DFT results

Q: What does SevenNet-l3i5 (machine-learned potential) give for Zn3SSeTe in P3m1 (remark: without LO-TO splitting)?
A: The top zone-centre optical mode is 295 cm^-1.

Task: estimate the SevenNet-0+D3(BJ) (machine-learned potential) result for Ca2HfSnO6 in C2/m (remark: without LO-TO splitting).
Answer: top zone-centre optical mode 756 cm^-1

Task: estimate the PET-MAD-S 1.6+D3(BJ) (machine-learned potential) result for ScMgS2I in I-4m2, No. 119 (at the lattice parameters of MgScSe2I) (remark: without LO-TO splitting).
Answer: top zone-centre optical mode 307 cm^-1

Q: What does AIREBO (force field) give for a 2D sheet of C (in-plane uniaxial ε = +0.5%, ⊥ shortest lattice translation) (remark: without LO-TO splitting)?
A: The top zone-centre optical mode is 1781 cm^-1.